Q: What does r²SCAN+rVV10 give for Ag₂GaAlTe₄ (#82)?
A: The V/N is 30.2 A^3/atom.

Task: estimate the r2SCAN meta-GGA result for neutral V_N in Si₂(CN₂)N₂ (#41) (8b position, fractional coordinates (0.03, 0.09, 0.06), nitrogen-rich conditions).
Answer: formation energy E_f 3.80 eV

Task: estimate the r2SCAN meta-GGA result for Zr3TiN4 (R-3m).
Answer: calculated energy gap 0.00 eV

Task: estimate the r²SCAN with HSE06 band edges result for Tb_Mg in layered hexagonal MgMoN₂ (remark: further charges may be stable; 4f levels left out).
Answer: (+/0) level relative to the valence band maximum 1.20 eV and (+/0) level's depth below the conduction band minimum 0.04 eV

Task: estimate the r²SCAN with HSE06 band edges result for S on Zn's site in defect chalcopyrite ZnGa2S4 (I-4) (in the growth that favours it most) (remark: further charges may be stable).
Answer: E_form at the VBM (q = -2) 6.25 eV

Q: What does r2SCAN meta-GGA give for the (110) Ba₂(O₂)F₂ surface (#12) (outermost layer BaF, subsurface O, from the bulk band edges)?
A: The conduction band minimum below the vacuum level is -0.61 eV.

Task: estimate the HSE06 hybrid DFT result for the (101) iron trialuminide surface (#136) (outermost layer a half-occupied layer of Al, subsurface Al and Al, from the bulk band edges).
Answer: ionization potential (IP) 4.31 eV

Q: What does r²SCAN+rVV10 give for a neutral Sr vacancy in Sr2Sb (I4/mmm) (site 4c at 0 0.5 0, Sr-rich)?
A: The formation energy E_f is 0.60 eV.